Simulation summary

freestanding (-101)-oriented monoclinic HfO2 (P21/c) thin film with a thickness of 8 cation layers, with 1 × (O replaced by 2 Cl) on each face per 35 Å² cell | r²SCAN+rVV10 (remark: not checked against measurements) | E_surf (mean of both faces, relative to the crystal and free HCl and H2O at 0 K): 0.75 J/m^2 | E − E_ref (ref.: bulk monoclinic P21/c with isolated HCl and H2O at 0 K): 203.8 meV per cation | E(products) − E(reactants) per O replaced by 2 Cl when the clean slab reacts with HCl and liberates H2O: -2.375 eV | magnitude of the vacuum-level step across the film: 0.00 eV | change in ionization potential relative to the bare film (from the bulk VBM, averaged over both surfaces): 1.94 eV
gas-phase dissociative ionization e⁻ + InH3(py) → InH2(py) + H⁺ + 2 e⁻, py: pyridine | PBE0-D3(BJ)//ωB97X-D3(BJ) (remark: not checked against measurements) | thermochemical threshold at 0 K: 16.65 eV
Ne–Os pair (neutral atoms, isolated), lowest electronic state found, relative to the separate atoms | scalar-relativistic PBE0 (remark: not checked against measurements; lacks spin-orbit coupling, which matters here) | interaction energy ΔE_int at 1.5 Å: 9.004 eV | interaction energy ΔE_int at 1.6 Å: 6.125 eV | interaction energy ΔE_int at 1.8 Å: 2.861 eV | interaction energy ΔE_int at 2 Å: 1.386 eV | interaction energy ΔE_int at 2.2 Å: 0.722 eV | interaction energy ΔE_int at 2.4 Å: 0.398 eV
gas-phase dissociative ionization e⁻ + SiMe(SH) → SiMe + SH⁺ + 2 e⁻ | CCSD(T)//ωB97X-D3(BJ) (remark: not checked against measurements) | thermochemical threshold at 0 K: 14.11 eV
Cu(111) + adatom, reaction CuBr* + PMe3(g) → CuBr(PMe3)* at the added Cu atom (originally bonded to 3 Cu), 1.37 nm² cell | r²SCAN+rVV10 (remark: not checked against measurements) | reaction energy of ligand uptake: -1.94 eV
gas-phase reaction BBr3(thf) → BBr3 + THF, thf: tetrahydrofuran | r²SCAN-D4//PBE0-D3(BJ) (remark: this method missed its lab check) | bond dissociation energy at 298 K (as an enthalpy): 72.8 kJ mol⁻¹
gaseous AlCl2(NiPr2) | PBE0-D3(BJ) | Al-Cl internuclear separation (center-ligand): 2.089 Å | Al-N internuclear separation (center-ligand): 1.758 Å | IAO atomic charge at the Al center: 1.05 e | Bader charge of the central Al atom: 2.40 e
bare Ru(0001) versus amorphous SiO2 with 4.1 OH per nm², initial uptake of tricarbonyl(1,3-cyclohexadiene)ruthenium after the inhibitor bis(dimethylamino)dimethylsilane (100 Pa; a full layer wherever it stays), precursor at 10 Pa | transition-state theory on r²SCAN+rVV10 (no better than guessing on published processes) (remark: this method missed its lab check on sticking probabilities; first steps on ideal surfaces, not a film's selectivity; one patch of a glass that a learned potential made; the slab has a lower form; this approach missed its lab check on selectivity; uptake on Ru(0001) is rough; uptake on SiO2 may be too high) | log10[uptake rate on Ru(0001) / uptake rate on SiO2] at 150 °C: 7.7 | log10[uptake rate on Ru(0001) / uptake rate on SiO2] at 250 °C: 5.9 | log10[uptake rate on Ru(0001) / uptake rate on SiO2] at 350 °C: 4.6
interfacial Zr in the Cu(111)/SiO2(0001) coincidence interface (crystalline SiO2, α-quartz structure, O-terminated), one solute atom per 0.66 nm², matched at 4:1 surface cells, rotated by 0°, SiO2 strained by 2.8% and 2.8% | r²SCAN (remark: not checked against measurements; an idealized interface, with no sites tried inside the SiO2; the fracture surfaces are metastable; the conductor would break within itself first; the bare oxygen-rich face may have a lower form) | surface segregation energy, substitutional solute in bulk Cu to the Cu fracture surface, negative if bound: -0.71 eV
C substituting for Si at the coincidence interface of tetragonal MoSi2(110) with Si-terminated 3C-SiC(111), one solute atom per 0.71 nm², matched at 4:9 surface cells, rotated by 0.1°, SiC strained by -2% and -2.3% | RPBE (remark: the same calculation in r2SCAN missed its lab check; an idealized interface, with no sites tried inside the SiC; a lower, rearranged form isn't counted) | Rice-Wang strengthening energy per solute atom (positive = strengthening, negative = embrittling), solute remaining on the MoSi2 surface: 0.10 eV
reaction Ni(CH2CHCH2)Cp(g) + 23 Al(CH3)2Cl(g) → NiAl3(s) + 17/2 AlCp(g) + 23/2 Al(CH3)Cl2(g) + 71/2 H2(g) | r²SCAN+rVV10//rev-vdW-DF2 (remark: this method missed its lab check, putting depositions too far uphill) | ΔE_elec of reaction: 30.33 eV | Δ_rG at 200 °C, p_i = 1 bar for every gas: 11.43 eV | Δ_rG at 300 °C, p_i = 1 bar for every gas: 8.67 eV | Δ_rG at 400 °C, p_i = 1 bar for every gas: 5.85 eV
amorphous In-Ga oxide (In:Ga = 1:5), O atom (bonded to 3 Ga at 1.83 to 2.05 Å), defect-free, quenched sample 1 | HSE06 on r²SCAN geometries (remark: such values missed their lab check; a learned potential made the glass) | ¹⁷O quadrupole coupling C_Q (eQV_zz/h): 3.78 MHz